DFT results

r2SCAN run on regular Zn-O bond near the a-HfO2/a-InGaZn4O7 interface, 0.2 Å into the amorphous HfO2 from interface 1, total charge 0, reaction: among the atoms of Zn-O + H2O, a step that breaks O-Hf and O-H and forms Ga-O, Zn-O, Zn-O, O-Hf and O-H (remark: one path at one site in one model; a more direct path may be much lower; not checked against measurements) finished: forward reaction barrier = 0.75 eV
r²SCAN+rVV10 run on regular Zn-O bond near the a-HfO2/a-In3GaZn2O8 interface, 0.9 Å into the amorphous HfO2 from interface 1, total charge 0, reaction: Zn-O + H2 → Zn-H + H-O (remark: one path at one site in one model; the bonds that change differ from those named; not checked against measurements) finished: forward reaction barrier = 1.05 eV, backward barrier = 0.84 eV, ΔE = E_final − E_initial = 0.21 eV
HISS run on V_O near the a-HfO2/a-In2O3 interface, 0.0 Å into the amorphous HfO2 from interface 1, total charge +2, reaction: H in the O vacancy + H on a nearby anion → the vacancy + H2 (remark: one path at one site in one model; the start differs between HSE06 and r2SCAN; not checked against measurements) finished: forward reaction barrier = 1.23 eV, ΔE = E_final − E_initial = 1.06 eV
HSE06 run on Si dangling bond backed by two Si and one O near the SiO2/Si0.75Ge0.25(001) interface, with the Si0.75Ge0.25 strained to Si, 0.7 Å into the Si0.75Ge0.25 from interface 2, total charge +1, reaction: Si-H + H in a bond of the channel → bare Si + H2 (remark: one path at one site in one model; the H2 is bound to the site; this method missed its lab check) finished: forward reaction barrier = 1.10 eV, backward barrier = 0.73 eV, ΔE = E_final − E_initial = 0.37 eV